Computed values

* monoclinic ordered In0.25Al0.75N in No. 8, -0.5% [001] uniaxial strain: HSE06@PBE calculated minimum vertical band gap 3.505 eV
* tetragonal O2SeSrZr in No. 123: r2SCAN+D3(BJ) calculated minimum vertical band gap 2.746 eV